Calculated properties

## Mn_Si at the Σ5 (310)[001] STGB in fluorite-type CoSi2, solute coverage 1.12 atoms/nm²
PBEsol results
remark: not checked against measurements; a lower structure may exist
segregation energy from the same sort of site in bulk CoSi2 (negative if bound) (most stable site): -0.47 eV